Computed values

According to r2SCAN with HSE06 band edges, an Ag-on-Mg antisite (AgMg) in MgAgAsO₄ in I-4, #82 (remark: further charges may be stable) has an acceptor ionization energy (-1/0) of 2.25 eV and a trap depth Ec − Et (-1/0) of 1.27 eV.
At the DFT-HSE06 level, interstitial H in BaTi4O9 in Pmmn shows a trap level Et − Ev (0/+1) of 3.86 eV, a donor ionization energy (0/+1) of 0.58 eV, an acceptor ionization energy (-1/0) of 4.34 eV and a trap depth Ec − Et (-1/0) of 0.10 eV.